DFT results

Compound  Case  Theory  Remark  Reaction energy (from the separated reactants to the adsorbed products) [eV]
clean Ru(0001)  reaction Ru(EtCp)2 → C14H17Ru* + H* (by C-H scission; Ru(EtCp)2 = bis(ethylcyclopentadienyl)ruthenium) at a full inhibitor layer of bis(dimethylamino)dimethylsilane (bound by SiMe2(NMe2)2 → SiC6H17N2* + ½ H2; 1.9 per nm²), 1.57 nm² cell  r2SCAN+rVV10  not checked against measurements; the inhibitors move aside, over an unknown barrier  -0.40